DFT results

When (cyclopentadienyl)trimethoxohafnium adsorbed on a full inhibitor layer of butanethiol (bound by BuSH + OH* → C4H9S* + H2O; 3.3 per nm²), less one molecule per cell, on amorphous HfO2 with 6.7 OH per nm² (1.19 nm² cell, gas at 10 Pa) is calculated with transition-state theory on optB88-vdW//r2SCAN+rVV10 (remark: not checked against measurements; one patch of a glass that a learned potential made; with estimated vibrations), the log10(θ) at adsorption-desorption equilibrium for the intact molecule, 250 °C, reactions ignored is -2.2.

When bis(ethylcyclopentadienyl)ruthenium adsorbed on a full inhibitor layer of iodoethane (bound by EtI → C2H5* + I*; 1.7 per nm²) on clean (100) surface of TiN (1.78 nm² supercell, gas pressure 10 Pa) is calculated with transition-state theory on rev-vdW-DF2//r2SCAN+rVV10 (remark: not checked against measurements; with estimated vibrations), the log10(θ) at adsorption-desorption equilibrium for the intact molecule, 250 °C, reactions ignored is -0.1.

When MoO2Cl2 adsorbed on a full inhibitor layer of (dimethylamino)dimethyl(3,3,3-trifluoropropyl)silane (bound by SiMe2(C2H4CF3)(NMe2) + H* → SiC5H10F3* + C2H7N; 2.1 per nm²) on amorphous SiO2 with 4.1 OH per nm² (1.45 nm² cell, gas at 10 Pa) is calculated with transition-state theory on HSE06-D3(BJ)//r2SCAN+rVV10 (remark: not checked against measurements; one patch of a glass that a learned potential made; the slab has a lower form; with estimated vibrations), the log10(θ) at adsorption-desorption equilibrium for the intact molecule, 400 °C, reactions ignored is -9.3.

We ran transition-state theory on rev-vdW-DF2//r2SCAN+rVV10 on H2O adsorbed on a full inhibitor layer of butyltrihydroxysilane (bound by Si(nBu)(OH)3 → SiC4H11O3* + ½ H2; 5.4 per nm²) on clean W(110) surface (1.48 nm² supercell, gas pressure 10 Pa) (remark: r2SCAN+rVV10 missed its lab check on layers' densities and losses; includes a rearrangement of the surface) and found that its log10(θ) at adsorption-desorption equilibrium for the intact molecule, 250 °C, reactions ignored is -6.5.